wurtzite AlN(0001) capacitor with short-circuited Pt(111) electrodes, 8 cation planes thick, fcc Pt strained to fit the film, abrupt single-domain model, with 1/3 H added for each outermost cation at its top interface, at the bottom electrode by r2SCAN+rVV10 (remark: this method missed its lab check; an electrode reconstructed; includes any change in the interface's bonding) -> change in the electron barrier on polarization switching (pointing away from the electrode minus toward it) 0.01 eV, effective screening length 0.000 Å
single Cl atom adsorbed on the Se side of free-standing 2H Janus MoSSe monolayer by rev-vdW-DF2 (remark: not checked against measurements) -> binding energy of the free neutral atom to the sheet (positive if bound) 1.12 eV
SiO<sub>2</sub> film on a relaxed Si<sub>0.25</sub>Ge<sub>0.75</sub>(001) substrate, Ge dangling bond (backed by two Ge and one Si) (charge -1; 0.3 Å into the Si0.25Ge0.75 from the interface; nearest its centre are Ge at 0.0 Å, Si at 2.4 Å and Ge at 2.5 Å) in a stack by PBEsol on HSE06 geometries (remark: atoms' shifts narrowly missed their lab check; one small model of the interface; the alloy is an ordered stand-in) -> initial-state O 1s binding-energy shift caused by the defect (one atom 3.4 Å from the defect's centre) -0.58 eV, initial-state O 1s binding-energy shift caused by the defect (one atom 3.5 Å from the defect's centre) -0.58 eV, initial-state Ge 2p binding-energy shift caused by the defect (mean over 2 atoms 3.8 Å from the defect's centre) -0.32 eV, initial-state O 1s binding-energy shift caused by the defect (mean over 2 atoms 3.8 Å from the defect's centre) -0.28 eV, initial-state Si 2p binding-energy shift caused by the defect (one atom 3.9 Å from the defect's centre) -0.39 eV, initial-state Si 2p binding-energy shift caused by the defect (one atom 4.0 Å from the defect's centre) -0.33 eV
polar o-Hf<sub>0.5</sub>Zr<sub>0.5</sub>O<sub>2</sub> with 6.25% of the cations replaced by Er and 1.56% of the O sites left vacant as compensation, (111) film, +2% biaxial strain, Hf<sub>15</sub>Zr<sub>15</sub>Er<sub>2</sub>O<sub>63</sub> SQS cell, homogeneous polarization switching via Pbcm with O crossing the cation planes by r2SCAN+rVV10 (remark: 4f levels left out) -> volume per cation site (at the transition state) 34.05 Å³, calculated band gap (at the transition state) 3.9 eV
Si on C's site near the interface of SiO2 on the polar faces of 4H-SiC (model 3), 3.0 Å into the 4H-SiC from interface 2, the C face, (000-1), of 4H-SiC against SiO2, at a site bonded to 4 Si by HISS (remark: one site in one model; shallow levels aren't counted) -> stable charge with the Fermi level at the VBM of 4H-SiC 1 e, stable charge with the Fermi level at the CBM of 4H-SiC -1 e
perfect bcc lattice of molybdenum, stretched perpendicular to the (431) plane at 0 K, zero lateral and shear strain, smallest unit cell, which cannot slip, positive values tensile by DFT-r2SCAN -> normal stress (at 31.5% strain) 44.9 GPa, normal stress (at 33% strain) 44.8 GPa, normal stress (at 36% strain) 44.3 GPa, normal stress (at 39% strain) 43.5 GPa
HCHO* dissociation to HCO* + H* on PF<sub>3</sub>/Ru(0001) with 2.9 PF<sub>3</sub> species/nm², 1.02 nm² of surface per periodic cell by harmonic transition-state theory on RPBE//rev-vdW-DF2 -> log10 of the forward rate constant in s⁻¹ (200 °C) 12.5, log10 of the forward rate constant in s⁻¹ (300 °C) 12.6, log10 of the forward rate constant in s⁻¹ (400 °C) 12.8, log10 of the backward rate constant in s⁻¹ (300 °C, per site at unit coverages) 8.5
CCHCHCHC adsorbed on Ir(111) precovered with 3.9 N per nm², 1.03 nm² cell by rev-vdW-DF2 (remark: this method missed its lab check on clean surfaces) -> formation energy (against CH4(g) and H2(g)) 5.18 eV, change in adsorption energy from the clean surface (positive if weaker) 0.85 eV
acetic acid adsorbed on chlorinated α-Al2O3(0001), with 5.1 terminal Cl and 5.1 bridging OH per nm², coverage 0.73 × 10¹⁴ cm⁻², molecular state by ωB97M-V//r2SCAN+rVV10 (remark: not checked against measurements) -> adsorption energy (negative if bound) -1.15 eV
amorphous InGaZnO_x (In/Ga/Zn molar ratio 1/2/1), Ga atom (bonded to 4 O; 2.52 Å from the defect) at interstitial H (charge +1; as a hydroxyl; nearest metals Ga at 2.5 Å, Ga at 2.5 Å, Zn at 2.9 Å, In at 3.0 Å and In at 3.9 Å) by DFT-r2SCAN (remark: such values missed their lab check; a learned potential made the glass) -> quadrupole coupling C_Q of ⁷¹Ga 21.1 MHz, field-gradient asymmetry η 0.50
zircon-type O<sub>4</sub>SiZr, (V<sub>O</sub>–F<sub>O</sub>) defect complex, charge -2, spin 1/2, about Cs symmetry, nucleus: Si with 4 O at 1.63 to 1.67 Å, 2.8 Å from the atom with the most spin by r2SCAN on HSE06 geometries -> net spin on the atom (in its Voronoi cell) -0.009 electrons
the gas-phase dissociative ionization e⁻ + Ti(tBu)(OMe)3 → Ti(OMe)3⁺ + tBu + 2 e⁻ by r2SCAN-D4//ωB97X-D3(BJ) (remark: not checked against measurements) -> thermochemical threshold energy at 0 K 8.44 eV